DFT results

At the r²SCAN level, a defect pair of nitrogen on the oxygen site and the hydrogen interstitial (N_O–Hᵢ) in sinoite (Si₂N₂O) shows a metastable transition level ε(1-/2-) measured from the VBM of 3.61 eV.
At the HSE level, a defect pair of a sulfur atom occupying an oxygen lattice site and interstitial oxygen (S_O–Oᵢ) in β-Ga₂O₃ (C2/m, #12) (remark: S_O–O_i(+2) has rearranged away from the named sites) shows a metastable transition level ε(2+/1+) measured from the VBM of 2.50 eV and a metastable transition level ε(2+/1+) measured down from the CBM of 1.69 eV.
At the PBE0 level, C on O's site next to Ca on Zr's site in monoclinic ZrO2 (P21/c) shows a metastable transition level ε(0/1-) measured from the VBM of 3.82 eV.
According to r²SCAN, a defect pair of a calcium atom occupying an aluminum lattice site and a gallium atom occupying an aluminum lattice site (Ca_Al–Ga_Al) in alpha-Al₂O₃ (remark: some electrons of Ca_Al–Ga_Al(-3) may be the host's own) has a metastable transition level ε(2-/3-) measured from the VBM of 6.71 eV.
At the r²SCAN level, a defect pair of a scandium atom occupying a hafnium lattice site and a strontium atom occupying a hafnium lattice site (Sc_Hf–Sr_Hf) in monoclinic HfO₂ (P2₁/c, #14) (remark: the host may rearrange around Sc_Hf–Sr_Hf(-1)) shows a metastable transition level ε(1-/2-) measured from the VBM of 0.74 eV.
According to r²SCAN, Be on Ga's site next to O on As's site in zinc-blende GaAs (F-43m) (remark: the host may rearrange around Be_Ga–O_As(-2)) has a metastable transition level ε(1-/2-) measured from the VBM of 0.79 eV.
At the r²SCAN level, Mg on Ga's site next to P on N's site in wurtzite GaN (P63mc) (remark: Mg_Ga–P_N can rearrange into a lower defect) shows a metastable transition level ε(2+/1+) measured from the VBM of -0.47 eV and a metastable transition level ε(1+/0) measured from the VBM of -0.05 eV.
At the r²SCAN level, Mg on Hf's site next to Mg on Hf's site in HfZrO4 (Pc) (an ordered alloy) (remark: the host may rearrange around Mg_Hf–Mg_Hf(-2)) shows a metastable transition level ε(1-/2-) measured from the VBM of 0.37 eV and a metastable transition level ε(2-/3-) measured from the VBM of 1.29 eV.